Simulation summary

Rh_1 on Ni(100) | RPBE | energy change on exchange with a surface atom -0.152 eV
cubic diamond (C), Nb_C, charge 0, spin 1/2, about D2d symmetry, nucleus: Nb with 12 C at 1.89 to 2.59 Å, part of the defect and with the most spin | DD-PBE0 on HSE06 geometries (remark: transition-metal guests' couplings missed their lab check; the orbital term is left out, and may be large) | axial ⁹³Nb hyperfine coupling b (A∥ = a + 2b) -78.7 MHz
reaction in which Br2 in water oxidizes the aluminum–arsenic bond of the AlAs model cluster Al(OH)2(H2O)-AsH2, 3 further explicit waters, etchant at 1 mol/L, multistep oxidation | B3LYP-D4/C-PCM (remark: this method missed its lab check; rough, as its top isn't a saddle; the metal has fewer neighbors than in many solids, so may react far more easily than its film; the metal may hold too few waters; ωB97M-V's barriers on metals are below measured ones) | Gibbs energy rise at 25 °C (between the two points that set ωB97M-V's barrier) -5.3 kJ/mol
F-terminated m-ZrO2(-111) (18.0 F nm⁻²), reaction Zr(C2H5)2* + 2 F* → Zr vacancy + ZrF2(C2H5)2(g) at a top Zr atom (originally bonded to 6 F; already out on the surface, 6.4 Å from its lattice site), in a rebuilt form of the surface, 1.33 nm² cell | rev-vdW-DF2//r2SCAN+rVV10 (remark: not checked against measurements; the surface has many rebuilt forms, and lower ones may exist; the surface is metastable, as it has a lower form) | desorption energy of the etch product 1.88 eV
bare tetragonal SrTiO3(001), SrO-ended, ordered monolayer of the alcohol C18H38O (R-OH → RO* + H*, R = octadecyl, H* on a surface anion), 3.3 molecules per nm², 1 per cell | rev-vdW-DF2 (remark: this kind of calculation missed its lab check; such tilts were far too large) | tilt of the tails from the surface normal 55 degrees
elementary step HCHO* ⟶ HCO* + H* on a Ru(0001) surface precovered with 2,4-dimethylpentadienyl (C7H11) at 1.3 nm⁻², 1.59 nm² cell, dmpd: 2,4-dimethylpentadienyl | harmonic transition-state theory on RPBE//rev-vdW-DF2 (remark: any barrier to entering the layer is left out) | log10 of the reaction probability per collision from the gas (300 °C, if the layer doesn't block it) -0.5
elementary step CH2CH* → CH2C* + H* on D0₂₃-type ZrAl3(110) with Al termination | harmonic transition-state theory on RPBE//rev-vdW-DF2 | log10 of the forward rate constant in s⁻¹ (200 °C) 3.7 | log10 of the forward rate constant in s⁻¹ (300 °C) 5.3 | log10 of the forward rate constant in s⁻¹ (400 °C) 6.4 | log10 of the backward rate constant in s⁻¹ (300 °C, per site at unit coverages) 7.3
6-atom niobium cluster adsorbed on the α-cristobalite SiO2(101) surface bearing 2.4 trimethylsiloxy and 2.4 OH groups per nm², lowest form found, unreacted with the surface | GGA-PBEsol (remark: the same calculation in r2SCAN+rVV10 missed its lab check; may include a change of the surface itself; an atom lies within the surface; rests on an intact structure that is metastable against reacting with the surface; the program warned about an electronic state; a cluster reacted with the surface in this method; the flat form isn't level) | binding energy per atom against free atoms (positive if bound) 5.01 eV
the reaction HCl* → Cl* + H* on Ni-terminated δ-Ni2Si(100) (axes b < a < c) precovered with 3.8 SiCl per nm², 1.05 nm² cell | RPBE//rev-vdW-DF2 (remark: not checked against measurements) | reaction energy (each species adsorbed separately) -0.58 eV
amorphous InGaZnO4 surface carrying 6.9 × 10¹⁴ OH/cm², band of the O-H stretch of hydrogen-bonded OH bonded to Ga (one mode per cell) at the reacting site after the step O-H* + O-AlMe2* → (O)2AlMe* + CH4 (earlier: AlMe3 monomer binds at O-H and loses Me as CH4), 1.2 nm² cell | rev-vdW-DF2 (remark: not checked against measurements; one small patch, and a learned potential made the glass; the product may have lower forms) | infrared intensity (per cell, field normal to the surface) 6.1 km/mol
atomic H adsorbed on Mo(110) precovered with 10.7 CO per nm², 1.12 nm² cell | r2SCAN+rVV10//rev-vdW-DF2 (remark: the same calculation in rev-vdW-DF2 missed its lab check on clean surfaces) | formation energy (against H2(g)) -0.65 eV | change in adsorption energy from the clean surface (positive if weaker) 0.16 eV
TiN [#225], unsupported Ø 1.26 nm nanowire with [111] axial orientation, made, 96 atoms per repeat, as Ti48N48 | r2SCAN meta-GGA | share of the bulk's bonds lost in the ideal cut (bonds of up to 2.54 Å) 17 % | share of undercoordinated atoms in the ideal cut 44 %
4H-SiC, V_Si-C_Si complex, on the hexagonal site of Si and the quasi-cubic site of Si, net spin 0 μB at charge 0 and 1 μB at charge -1, in a metastable form at charge -1 | r2SCAN meta-GGA (remark: the spin is unsure; may be a broken-symmetry spin state) | mass-weighted displacement ΔQ between the charge states (0/-1) 0.72 amu^½ Å | largest displacement of an atom between the charge states (0/-1) 0.10 Å
B-Ta2O5, Fe_Ta | r2SCAN with HSE06 band edges (remark: a charge may not be stable; this method missed its lab check on levels) | zero phonon line (electron capture at charge -1) 3.12 eV | relaxation energy (electron capture at charge -1) 1.26 eV | mean phonon energy (electron capture at charge -1) 83 meV | lower bound on the Huang Rhys factor (electron capture at charge -1) 15.2 | classical barrier to nonradiative capture (electron capture at charge -1) 0.69 eV | emission width at 300 K (electron capture at charge -1) 0.79 eV
Nb2N [#162], bismuth diffusion via vacancies, on Nb's site, paired with a vacancy of Nb, rich limits set by the pure elements or spontaneous vacancies, ignoring other compounds | RPBE on r2SCAN geometries (remark: the same calculation in r2SCAN missed its lab check; diffusion in real samples may be far faster) | activation energy of diffusion with equilibrium vacancies (Nb-rich) 5.10 eV | activation energy of diffusion with equilibrium vacancies (N-rich) 3.89 eV
gaseous ZnCl2(NMe3), name: dichloro(trimethylamine)zinc | G0W0@ωB97X-D3(BJ)//ωB97X-D3(BJ) (remark: not checked against measurements) | binding energy of occupied level 8 (counted from the highest, with levels of like energy grouped) 14.5 eV | binding energy of occupied level 9 (counted from the highest, with levels of like energy grouped) 15.3 eV | binding energy of occupied level 10 (counted from the highest, with levels of like energy grouped) 17.0 eV | binding energy of occupied level 11 (counted from the highest, with levels of like energy grouped) 17.0 eV | binding energy of occupied level 12 (counted from the highest, with levels of like energy grouped) 17.3 eV | binding energy of occupied level 13 (counted from the highest, with levels of like energy grouped) 17.5 eV